DFT results

GGA-PBEsol gives Ti<sub>2</sub>CO in R-3m a density of electronic states g(E) within roughly 0.4 eV on either side of the Fermi level of 0.392 states/eV per atom.
rSCAN predicts that MnFe<sub>3</sub>N in R-3m has a density of electronic states g(E) within roughly 0.4 eV on either side of the Fermi level of 0.615 states/eV per atom, a spin polarization around the Fermi energy of -62.21 % and a maximum local spin moment of 3.694 Bohr magnetons.
AM05 gives Va<sub>Ta</sub><sup>×</sup> in HfTa<sub>2</sub>C<sub>3</sub> in Immm (supercell of 30 atoms) a density of electronic states g(E) within roughly 0.4 eV on either side of the Fermi level of 0.236 states/eV per atom.
GGA-PBEsol predicts that Cu<sub>Co</sub> (site 4 of 4) in VCo<sub>4</sub>Ni<sub>3</sub>Si<sub>4</sub> in Pm (dopant: Cu, 12.5%) has a density of electronic states g(E) within roughly 0.4 eV on either side of the Fermi level of 0.788 states/eV per atom.
GGA-PBEsol predicts that P<sub>S</sub> (next to 6 Mo) in TiMoCS in P-6m2 (dopant: P, 12.5%) has a density of electronic states g(E) within roughly 0.4 eV on either side of the Fermi level of 0.485 states/eV per atom.
GGA-PBE gives ordered Hf<sub>0.2</sub>Ti<sub>0.8</sub>N in I4/m a density of electronic states g(E) within roughly 0.4 eV on either side of the Fermi level of 0.438 states/eV per atom.
r²SCAN gives Ir substituting for Rh in B2 YRh in Pm-3m (25% Ir) (remark: doubtful: the k-mesh, or the interpolation on it, may be too coarse) a density of electronic states g(E) within roughly 0.4 eV on either side of the Fermi level of 0.443 states/eV per atom.
GGA-PBEsol predicts that Ag substituting for Pt in SrPdPtAs2 in Cmme (1 in 6) has a density of electronic states g(E) within roughly 0.4 eV on either side of the Fermi level of 0.452 states/eV per atom.
GGA-PBEsol gives Va<sub>Mo</sub><sup>×</sup> in molybdenum phosphide in P3m1 (supercell of 36 atoms) a density of electronic states g(E) within roughly 0.4 eV on either side of the Fermi level of 0.400 states/eV per atom.
GGA-PBEsol gives Sb<sub>Ge</sub> in ordered WGe<sub>0.5</sub>Si<sub>1.5</sub> in P2/m (1 out of 4) a density of electronic states g(E) within roughly 0.4 eV on either side of the Fermi level of 0.191 states/eV per atom.
vdW-DF-cx predicts that LaBi<sub>2</sub> in Cmce (remark: doubtful) has a density of electronic states g(E) within roughly 0.4 eV on either side of the Fermi level of 0.442 states/eV per atom.
r2SCAN+D3(BJ) predicts that a neutral Ti vacancy (site 1 of 2) in ZrTi4N5 in C2/m (30-atom cell) has a density of electronic states g(E) within roughly 0.4 eV on either side of the Fermi level of 0.294 states/eV per atom.
rVV10 predicts that H<sub>i</sub><sup>×</sup> in PtSSe in P-3m1 (supercell of 24 atoms) has a density of electronic states g(E) within roughly 0.4 eV on either side of the Fermi level of 0.233 states/eV per atom.
r²SCAN predicts that Mo substituting for W (site 2 of 2) in TaW3Si8 in P4/mmm (1 in 6) has a density of electronic states g(E) within roughly 0.4 eV on either side of the Fermi level of 0.212 states/eV per atom.
r²SCAN gives a neutral C interstitial in Co in Fm-3m (27-atom cell) a density of electronic states g(E) within roughly 0.4 eV on either side of the Fermi level of 0.844 states/eV per atom, a spin polarization around the Fermi energy of -66.44 %, a M<sub>tot</sub> per cell of 46.48 Bohr magnetons and a maximum local spin moment of 1.892 Bohr magnetons.
GGA-PBEsol gives a neutral vanadium-on-Si antisite defect (site 1 of 2) in VTi<sub>3</sub>Si<sub>4</sub> in Pmmm (supercell of 32 atoms) a density of electronic states g(E) within roughly 0.4 eV on either side of the Fermi level of 0.694 states/eV per atom.